Calculated properties

crystal; symmetry; method; heat of formation [eV/atom]; lab value
Dy3Ga5O12; Ia-3d; PBE+D3; -2.6; -
rhombohedral dibismuth tritelluride; R-3m; vdW-DF-cx; -0.2; formation enthalpy -78.7 kJ/mol (hexagonal, 298 K)
CsCdAuS2; Cmme; B3LYP; -0.9; -
CaC2-type lutetium dicarbide; -; vdW-DF2; -0.3; formation enthalpy -117 kJ/mol (298 K)